Calculated properties

r2SCAN+rVV10 run on YCuOS (P4/nmm, #129) finished: formation energy = -2.28 eV per atom
DFT (r2SCAN) run on Na₃Ti₂O₂(PO₄)₂F (Fmm2, #42) finished: ρ_calc = 3.09 g cm⁻³, E_hull (compound itself excluded from the hull) = 5 meV atom⁻¹, E_coh per atom = 5.52 eV per atom
r2SCAN+rVV10 run on vacancy-ordered double perovskite Cs2PtCl6 (Fm-3m) finished: formation energy = -1.59 eV per atom
r2SCAN+rVV10 run on RbGaBr₄ (Pnma, #62) finished: ρ_calc = 3.77 g cm⁻³, E_hull (compound itself excluded from the hull) = 11 meV atom⁻¹, E_coh per atom = 2.99 eV per atom
r2SCAN, at 300 K with vibrations run on PrNi₄Sn₂ (I4/mcm, #140) finished: mean atomic volume at T = 300 K (r²SCAN, lattice vibrations included) = 16.77 Å³ per atom
r2SCAN+rVV10 run on PdPbPo (P213) finished: volume per atom = 26.0 Å³ per atom
r2SCAN+rVV10 run on Ag₃TaTe₄ (P-43m, #215) finished: formation energy = -0.21 eV per atom
r2SCAN+rVV10 run on LiGaBr₄ (I-4, #82) finished: ρ_calc = 3.69 g cm⁻³, E_hull (compound itself excluded from the hull) = 8 meV atom⁻¹, E_coh per atom = 2.98 eV per atom